DFT results

Crystal	Case	Theory	Remark	Infrared (IR) absorption intensity lost per simulation cell, as for one line of the same height [km/mol]
α-cristobalite SiO2(101) with 4.9 single silanols per nm²	loss peak (mostly the umbrella of CH3 bonded to Si) in the infrared difference spectrum (after less before, reacting groups only, field normal to the surface, 20 cm-1 line width) of the step O-SiMe3* + SiH2Cl2 → O-SiH2Cl* + SiMe3Cl (earlier: SiMe3(NMe2) binds at O-H and loses NMe2 as HNMe2), 1.6 nm² cell	r2SCAN+rVV10	not checked against measurements; the product may have lower forms	16